alpha-NaS, (0001) biaxial strain, ε = -1% / PET-OMAD-S+D3(BJ) (machine-learned potential) / total energy per atom referenced to zero strain: 1.010 meV atom⁻¹ / mean in-plane normal stress in the tension-positive convention: -0.786 GPa
HfSnS2Se2, two-dimensional crystal, +3% in-plane biaxial strain / CHGNet 0.3.0 (machine-learned potential) / total energy per atom referenced to zero strain: 7.485 meV atom⁻¹ / mean in-plane 2D stress (positive = tensile): 0.991 N/m
GeSi2O6 in C222, +2.25% biaxial strain in the (001) plane / r²SCAN+D3(BJ) / total energy per atom referenced to zero strain: 5.583 meV atom⁻¹ / mean in-plane normal stress in the tension-positive convention: 2.776 GPa
WMo2Pt6 in C2/m, -2.4% uniaxial strain along [001] / PET-OMat-S (machine-learned potential) / total energy per atom referenced to zero strain: 11.58 meV atom⁻¹ / uniaxial tensile stress (negative in compression): -10.17 GPa